Calculated properties

formula & space group & case & method & remark & result \\
\hline
In2Al3As5 (indium aluminum arsenide) & Cm, No. 8 & (010) surface plane, 6.2 Å thick film & DFT (r2SCAN) & - & IP 5.4 eV \\
Lu4Hf3O12 (lutetium hafnium oxide) & P-1, No. 2 & (010) surface plane, 12.1 Å thick film & DFT (PBEsol) & - & E_vac − E_CBM 2.4 eV \\
Ga4NAs2Sb & I-42m & (100) surface, 8.3 Å film & DFT (PBEsol) & doubtful: the cells may differ in a second way, such as a distortion that only some of them made, so their differences needn't come from the stated change & workfunction 4.5 eV \\
Na2LiCoH6 (sodium lithium cobalt hydride) & Fm-3m, No. 225 & (110) surface plane, 9.9 Å thick film & DFT (PBEsol) & - & calculated bandgap energy 1.6 eV \\
TaVO5 (tantalum vanadium oxide) & P4/n, No. 85 & (100) surface plane, 10.2 Å thick film & DFT (r2SCAN) & doubtful: it includes the strain energy of another functional's geometry & surface energy per unit area 0.9 J/m^2 \\
Y6Ga6SeS2 & C2/m, No. 12 & - & BEEF-vdW & doubtful: it includes the strain energy of another functional's geometry & E_mix (ref. Y2Ga2Se and Y2Ga2S, both R-3m) 3.258 meV per atom \\
Mn2FePtPd8 & Cm & - & DFT (PBEsol) & - & mean atomic volume 14 Å3/atom \\
TaVMo intermetallic & P4/nmm, No. 129 & (100) surface plane, 7.8 Å thick film & DFT (r2SCAN) & - & density of states within about 0.2 eV of the Fermi energy 0.838 states/eV per atom \\
Pb7S2Se5 & C2/m, No. 12 & neutral selenium monovacancy (site 1 of 3), supercell size: 42 atoms & DFT (PBEsol) & - & calculated gap between the highest occupied and lowest unoccupied levels 0.160 eV; calculated width of the largest electronic gap close to EF 0.293 eV \\
ZrSeTe & - & neutral Te vacancy in a sheet, 48-atom cell, from the pure elements & DFT (LDA) & doubtful: it includes the strain energy of another functional's geometry & E_form 2.0 eV \\
Hf2TaGe6 (hafnium tantalum germanide) & C222, No. 21 & - & PET-OMAD-S (machine-learned potential) & - & lowest Γ-point phonon frequency excluding acoustic modes (imaginary reported as negative) 76.41 cm⁻¹ \\
In2GaP2As & Cm, No. 8 & neutral phosphorus-on-arsenic antisite, 36-atom supercell, referenced to the pure elements & SOGGA & doubtful: it includes the strain energy of another functional's geometry & E_form 0.0 eV \\